Compound; System; Functional; Remark; Reaction energy per molecule relative to the uncoated surface and gas-phase molecules (negative = favorable) [eV]
hydroxylated α-cristobalite SiO2(101) with 4.9 OH/nm² as single silanols; ordered monolayer of the silanetriol C12H25F3O3Si (O-H* + R-Si(OH)3 → O-Si(OH)2R* + H2O, R = 12,12,12-trifluorododecyl), 2.45 molecules/nm², 1 per cell; BEEF-vdW on rev-vdW-DF2 geometries; "not checked against measurements; the silanes aren't cross-linked"; -1.51